Calculated properties

* AlN(0001), with NH2 on three in four of the top Al atoms and NH3 on the rest, carrying the product of N-H* + RuO4 → N-RuO3(OH)*, reaction RuO3(OH)* + H2 → (RuO3(OH)·H2)* (with its H-H bond parted), A = 1.00 nm², P = 10 Pa: transition-state theory on rev-vdW-DF2//r2SCAN+rVV10 (remark: not checked against measurements; a higher saddle may lie on the way; the polar slab has an unscreened field; the reference surface relaxed to a lower form; the surface rearranged as it relaxed) log10 of the reaction probability per surface collision at 250 °C -7.8
* F-bearing a-HfO₂ in a rearranged geometry after 1:2 exchange of O for F at 5.0 O sites/nm², reaction O(surface) + F2(g) → 2 F(surface) + 1/2 O2(g), 1.20 nm² supercell: RPBE//r2SCAN+rVV10 (remark: not checked against measurements; a rebuilt layer, which a real surface needn't reach; one patch of a glass that a learned potential made) mean energy of reaction for building up this coverage from zero -4.10 eV
* MoOCl₃ + HCl abstraction channel of the gas-phase H + MoOCl₄ reaction: PW6B95-D3(BJ)//ωB97X-D3(BJ) (remark: the same calculation in ωB97M-V missed its lab check on activation energies) H(TS) − H(separated reactants) at 298 K on the doublet (S = 1/2) surface -6.2 kJ/mol
* gas-phase reaction Mg(iPr-amd)2 + NH3 → Mg(NH2)(iPr-amd) + HiPr-amd, iPr-amd: N,N'-diisopropylacetamidinato: PBE0-D3(BJ) (remark: not checked against measurements) heat of reaction at 298 K (ΔH, negative if exothermic) 120.0 kJ/mol, ΔS of reaction at T = 298 K and p = 1 bar 65 J/(mol K)
* underdense amorphous InGaZnO₄ of density 5.24 g/cm³, Ga atom (bonded to 4 O; 3.48 Å from the defect) at interstitial H (charge -1; as H on metal; nearest metals In at 1.7 Å, Ga at 3.1 Å, Ga at 3.5 Å, Zn at 3.7 Å and Ga at 3.7 Å): HSE06 on r2SCAN geometries (remark: such values missed their lab check; a learned potential made the glass; usually not the lowest form at this charge) C_Q(⁷¹Ga) 15.6 MHz
* one H sitting in an O vacancy of amorphous In-Ga oxide having In:Ga = 1:2, average over 5 sites with 3 Ga around the site: HSE06 (remark: a learned potential made the glass; not checked against measurements; the RPA puts such levels lower in energy; some of its traps are shallow in r2SCAN, and may ionise in a larger cell) (+/−) charge transition level below the CBM -0.61 eV, E_CBM − ε(+1/-1), with any energy-lowering hop made in each charge state -0.71 eV
* gas-phase dissociative ionization e⁻ + AlMe2(vinyl) → AlMe2⁺ + C2H3 + 2 e⁻: ωB97M-V//ωB97X-D3(BJ) (remark: not checked against measurements) E_th (thermochemical, 0 K) 10.01 eV
* InAs (F-43m) with Sn replacing 3.12% of the In atoms (5.6×10²⁰ cm⁻³), periodic dopant array, charge state q = 0, cell fixed to the undoped r2SCAN+rVV10 lattice, no SOC: LAK on r2SCAN geometries (remark: not checked against measurements) change in VBM energy due to doping, with the host atom cores as reference -0.039 eV, spectral weight retained by the valence band edge 100 %, tin character of the valence band edge 0.5 %, doping-induced conduction band edge shift (aligned at the host cores) -0.102 eV, fraction of spectral weight preserved at the conduction band edge 96 %, fraction of the conduction band edge state on tin 3.1 %
* clean Ru(0001), reaction Ru(EtCp)2 → C14H17Ru* + H* (by C-H scission; Ru(EtCp)2 = bis(ethylcyclopentadienyl)ruthenium), A = 1.01 nm², P = 10 Pa: transition-state theory on optB88-vdW//r2SCAN+rVV10 (remark: r2SCAN+rVV10 missed its lab check on sticking probabilities; a higher saddle may lie on the way; assumes that the H is carried off; crowded by its periodic images; the adsorbed molecule has a nearly broken bond) log10 of the net turnover frequency in s⁻¹ at 150 °C, neglecting competing reactions 4.2, log10 of the net turnover frequency in s⁻¹ at 250 °C, neglecting competing reactions 4.1, log10 of the net turnover frequency in s⁻¹ at 350 °C, neglecting competing reactions 4.1, log10 of the net turnover frequency in s⁻¹ at 450 °C, neglecting competing reactions 4.1
* OSG network (SiCOH) of composition Si₂₇C₁₈O₄₅H₅₄ with 1.5 silicon atoms per CH3 group, reaction Si-O + HCl → Si-Cl + H-O of one molecule with one Si-O bond, one site selected for low final-state energy, d(Si–O) = 1.64 Å, ∠Si–O–Si = 140°, attacked Si with 3 O and 1 C neighbors, leaving O with 2 Si: PBE0-D3(BJ) on r2SCAN+rVV10 geometries (remark: barely checked against measurements; the glass is a bond-switching model; probably about 0.2 eV too low, to judge by coupled cluster on molecules) TS energy (relative to the isolated molecule and bare glass) 1.00 eV, reaction barrier measured from the molecule's most stable state beside the bond 1.20 eV
* a-Al₂O₃/a-In₃GaZn₂O₈ interface system, interface #2: HISS (remark: one small model of the interface; the same calculation in HSE06 missed its lab check) height of the valence band edge of amorphous In₃GaZn₂O₈ above that of amorphous Al₂O₃ 0.61 eV, CB offset for electrons in a-In₃GaZn₂O₈ at the a-Al₂O₃ barrier, E_C(a-Al₂O₃) − E_C(a-In₃GaZn₂O₈) 2.71 eV
* amorphous SiO₂ with 4.1×10¹⁴ OH/cm², reaction [C4H9O3P]H* + RuCp2 → [C4H9O3P]Ru(C5H5)* + CpH (RuCp2 = bis(cyclopentadienyl)ruthenium) at a full inhibitor layer of butylphosphonic acid (bound by BuPO3H2 + OH* → PC4H10O3* + H2O; 3.4 per nm²), surface cell area 1.45 nm²: r2SCAN+rVV10 (remark: not checked against measurements; one patch of a glass that a learned potential made; the slab has a lower form) apparent barrier (transition state vs. separated reactants) 1.81 eV, surface reaction barrier starting from the adsorbed state 2.62 eV, E(adsorbed products) − E(separated reactants) 0.60 eV, reaction energy including product desorption, relative to the separated reactants 1.66 eV
* GaP (No. 216), interstitial-type Frank partial dislocation, 1/3⟨111⟩ partial dislocation, line along ⟨110⟩, fault in the (111) plane, core configuration of lowest energy found, periodic dipoles with 19 Å between cores: r2SCAN (remark: not checked against measurements) minimum Voronoi atomic volume deviation from the bulk value in the P dislocation core -10.7 %, most positive relative deviation of an atom's Voronoi cell volume from its bulk value at the P core 12.8 %
* TS of the silylation AlH(CH₃)₂(g) + SiH₂Cl₂(g) → Al(SiHCl₂)(CH₃)₂(g) + H₂(g), singlet pathway: ωB97X-D3(BJ) H–H distance of the bond being formed 1.10 Å, H-H Mayer bond order (forming bond) 0.32
* amorphous-state AlOF, reaction Al* + 3 F* + 3 HNMe2(g) → Al vacancy + Al(NMe2)3(g) + 3 HF(g) at a top Al atom (originally bonded to 4 F and 2 O), on a reconstructed surface, cell area 1.39 nm²: ωB97M-V//r2SCAN+rVV10 (remark: r2SCAN+rVV10 missed its lab check on which materials etch; one site of one small amorphous model) net reaction energy per atom removed 8.48 eV
* gas-phase reaction WO2Cl2 → WOCl2 + O: PBE0-D3(BJ) W-O bond length to the leaving ligand in the reactant 1.687 Å, summed Wiberg-Mayer bond order to the departing ligand 1.84, k_rel (relaxed force constant) of the bond undergoing dissociation 936 N/m, q_Bader(leaving ligand) in the reactant -0.85 e, bond snapping energy (electronic, unrelaxed fragments) 721 kJ/mol
* clean Rh(111), C atom (bonded to 3 H and N; one of 9 alike) of intact adsorbed Ta(NMe2)5, 1.01 nm⁻² coverage: RPBE ΔSCF on r2SCAN+rVV10 geometries (remark: not checked against measurements; at best metastable, as a reacted form is lower; the hole is probably overscreened in this small cell; a charge-transfer final state, so the main line may lie higher) C 1s core-electron binding energy shift ΔCEBE relative to C with 3 H and N as bonded neighbours in Ta(NMe2)5 vapour, after adding the work function of the surface without the adsorbate 0.06 eV
* O vacancy with added H and F near the a-SiO₂/a-InGaZnO₄ interface, at a depth of 5.6 Å in amorphous SiO₂ from interface 1: r2SCAN (remark: one site in one model; one charge is only metastable; the same calculation in HSE06 missed its lab check) thermodynamic charge-state transition energy (+2/0) measured from the valence band top of amorphous InGaZnO₄ 2.77 eV
* ZrVP (No. 62), r2SCAN cell and atomic positions, with c > a > b: LAK + Boltzmann transport with a constant mean free path (remark: the same calculation in r2SCAN missed its lab check; the mean Hall coefficient's sign depends on the scattering that is assumed) low-field ordinary Hall constant at 295 K for a field applied along the a direction (positive if hole-like) 3.13 ×10⁻¹⁰ m³/C, initial slope dρ_H/dB of the ordinary Hall resistivity for B ∥ b at 295 K (negative if electron-like) 2.85 ×10⁻¹⁰ m³/C, initial slope dρ_H/dB of the ordinary Hall resistivity at 295 K for B ∥ c (negative if electron-like) -5.33 ×10⁻¹⁰ m³/C, ordinary ⟨R_H⟩ (295 K, B → 0, orientation average) 0.218 ×10⁻¹⁰ m³/C
* wurtzite-type GaN with scandium substituted on 16.7% of the cation sites, (0001) film, equibiaxial strain -3%, one SQS realization, cell contents Ga₄₀Sc₈N₄₈: LDA (remark: not checked against measurements) kt2 (electromechanical coupling) 0.9 %
* one copper atom incorporated on the silicon sublattice of ScSi at 2.1 Å below the scandium-terminated (010) face, axes c < a < b: RPBE on rescaled rev-vdW-DF2 geometries (remark: the same calculation in rev-vdW-DF2 missed its lab check on pure metals; run without spin, though it may be magnetic) E_f(Cu_Si) with respect to solid Cu and Si 0.96 eV
* AlH₂* → AlH* + H* on W(110): r2SCAN+rVV10//rev-vdW-DF2 (remark: this method puts whole depositions too far uphill) ΔE_rxn (species adsorbed separately) -0.24 eV
* an isolated pair of neutral K and Xe atoms, lowest electronic state found, head-on collision, by centre-of-mass energy: scalar-relativistic PBE0 (remark: not checked against measurements) r_min at 1000 eV 0.606 Å, r_min at 3000 eV 0.4128 Å
* reaction Sc(OH)₂⁺(g) → Sc(OH)⁺(g) + OH(g): ωB97M-V//ωB97X-D3(BJ) (remark: not checked against measurements; unsure, as CCSD(T) disagrees) dissociation energy D_0 5.26 eV
* the gas-phase ligand exchange Ir(MeCp)(cod) + Al(CH3)3 → Ir(CH3)(cod) + Al(MeCp)(CH3)2, cod: 1,5-cyclooctadiene: PW6B95-D3(BJ)//ωB97X-D3(BJ) (remark: not checked against measurements; the saddle lies below the separated products; part of the path wasn't followed, so the barrier may be higher) singlet TS enthalpy relative to isolated reactants (T = 298 K) 32.7 kJ/mol
* diamond cubic Si, substitutional B next to Ni at an interstitial site, energetically preferred configuration in each charge state: r2SCAN relaxation volume in charge state -1 with the Fermi level at the valence band maximum -14.8 Å^3, relaxation volume for q = -1, E_F at the CBM -12.0 Å^3, biaxial strain coefficient of the formation energy ((001) plane, tensile strain positive) in charge state -1, Fermi energy at the valence-band maximum 114 meV/%, strain derivative of the defect formation energy for uniaxial stress along [110] (tensile strain positive), charge state -1, E_F at the VBM, minimum over defect orientations 51 meV/%, maximum strain derivative of the defect formation energy over orientations, uniaxial tension along [110], charge state -1, Fermi level at the VBM 56 meV/%
* Cu on the Al sublattice at the Σ5 (210)[001] symmetric tilt GB of Cu3Au-type Al₃Sc, 1 solute atom per 1.12 nm²: RPBE (remark: not checked against measurements) energy of the solute at its most stable segregation site minus that on a substitutional site in bulk Al₃Sc -0.51 eV
* CH₂NH₂* dissociation into CH₂* and NH₂* on the Al/Ir-terminated IrAl(110) surface: RPBE//rev-vdW-DF2 forward activation barrier from the adsorbed reactant 1.19 eV
* dissociation of gaseous TiF₃(NH₂)⁺ into TiF₂(NH₂) and F⁺: ωB97M-V//ωB97X-D3(BJ) (remark: not checked against measurements) dissociation energy D_0 12.93 eV
* amorphous In-Zn oxide (In:Zn = 5:1), Zn atom (bonded to 5 O; 3.82 Å from the defect) at an O vacancy holding one H (charge +1; as H on metal; the missing O was bonded to 4 In; nearest metals In at 2.0 Å, In at 2.2 Å, In at 2.8 Å, In at 3.0 Å and In at 3.6 Å): HSE06 on r2SCAN geometries (remark: such values missed their lab check; a learned potential made the glass) QCC C_Q for Zn-67 34.8 MHz
* reaction SiOC(CH3)(CHC(CH3)(O))* → acac* + Si* on Si-terminated MnP-type RhSi(011) (axes b < a < c), acac: acetylacetonate: harmonic transition-state theory on optB88-vdW//rev-vdW-DF2 (remark: the same calculation in rev-vdW-DF2 missed its lab check on barriers) log10(k_1/s⁻¹), forward step, T = 200 °C 4.6, log10(k_1/s⁻¹), forward step, T = 300 °C 6.3, log10(k_1/s⁻¹), forward step, T = 400 °C 7.5, log10 of the reverse rate constant in s⁻¹ at 300 °C, per site at unit coverages 8.7
* gas-phase reaction TeEt2 + HF → TeEtF + C2H6: transition-state theory on CCSD(T)//PBE0-D3(BJ) (remark: not checked against measurements; the barrier from the reactants' complex may be much higher) log10 of the pseudo-first-order rate constant in s⁻¹ at 100 Pa of co-reactant and 200 °C -22.2, log10 of the pseudo-first-order rate constant in s⁻¹ at 100 Pa of co-reactant and 300 °C -17.8, log10 of the pseudo-first-order rate constant in s⁻¹ at 100 Pa of co-reactant and 400 °C -14.7